[r²SCAN] diffusion of the pair of substitutional Zr and a vacancy on Si sites along the (112)[1-10] symmetric tilt grain boundary in C11b WSi2 (remark: not checked against measurements): segregation energy relative to the same defect in bulk WSi₂ (negative = favourable) = -3.21 eV